compound & system & theory & remark & ΔE vs. 0.5 CaTiO$_{3}$ (perovskite) + 0.5 CaHfO$_{3}$ (perovskite) [meV per formula unit] \\
\hline
CaTiO$_{3}$/CaHfO$_{3}$ superlattice (perovskite structure, (001) orientation) & alternating layers 1 and 1 cation planes thick, mechanically free & r2SCAN+rVV10 & not checked against measurements & 64.1 \\